Simulation summary

r²SCAN predicts that W diffusion in bulk hcp Ru (remark: this method missed its lab check) has an Em of the substitutional W–Ru vacancy pair of 2.46 eV.